First-principles data

NbPdZn2, (110)-oriented slab, about 8 Å thick (on the ordered crystal's own axes) by r2SCAN -> density of states within about 0.2 eV of the Fermi energy 0.624 states/eV per atom